First-principles data

| formula | space group | theory | superconducting temperature at other mu star (0.10) [K] | superconducting temperature at other mu star (0.16) [K] |
|---|---|---|---|---|
| As6Mg4Rh7 | Im-3m, cubic | DFT (r2SCAN) | 0.22 | 0.00 |
| Sc4SeS3 | Cmmm | DFT (r2SCAN) | 3.0 | 1.0 |
| Cu2Y | Imma, orthorhombic | DFT (r2SCAN) | 1.3 | 0.37 |
| SnSr | Cmcm, orthorhombic | DFT (r2SCAN) | 0.00 | 0.00 |
| Al2BaSn2Sr2 | Immm, orthorhombic | DFT (r2SCAN) | 0.16 | 0.00 |
| RuSi3Th | I4mm, tetragonal | PBEsol + spin-orbit coupling | 0.63 | 0.00 |
| fluorite-type AuGa2 | - | PBEsol + spin-orbit coupling | 1.2 | 0.35 |
| L12 Ir3Sc | Pm-3m, cubic | PBEsol + spin-orbit coupling | 6.3 | 3.3 |
| LaPdSb2 | P4/nmm, tetragonal | DFT (r2SCAN) | 7.7 | 5.9 |
| PtSc2 | Pnma, orthorhombic | DFT (r2SCAN) | 1.1 | 0.28 |
| Pb3Sr2 | P4/mbm, tetragonal | PBEsol + spin-orbit coupling | 1.6 | 0.75 |
| NiAs-type ScTe | P63/mmc, hexagonal | DFT (r2SCAN) | 0.20 | 0.00 |
| Ca2P3Pt4 | I-4m2, tetragonal | PBEsol + spin-orbit coupling | 13 | 11 |
| ScPtIn | P-62m | PBEsol + spin-orbit coupling | 1.9 | 0.71 |
| B4Y | P4/mbm, tetragonal | DFT (r2SCAN) | 0.00 | 0.00 |
| D023 Al3Zr | I4/mmm, tetragonal | DFT (r2SCAN) | 0.00 | 0.00 |
| LaNPRu2 | Cmcm, orthorhombic | DFT (r2SCAN) | 10 | 6.3 |
| ullmannite-type PdSSb | - | PBEsol + spin-orbit coupling | 0.69 | 0.00 |
| Bi3Sr4 | I-43d, cubic | DFT (r2SCAN) | 0.59 | 0.13 |
| LaPtGe | I41md | PBEsol + spin-orbit coupling | 5.4 | 3.4 |
| LaMgPdGe2 | I-4m2 | DFT (r2SCAN) | 0.00 | 0.00 |
| BaAu | Pnma | PBEsol + spin-orbit coupling | 0.00 | 0.00 |
| HfB12 | Fm-3m | PBEsol + spin-orbit coupling | 5.1 | 2.6 |
| AsTe | Fm-3m, cubic | PBEsol + spin-orbit coupling | 8.2 | 5.3 |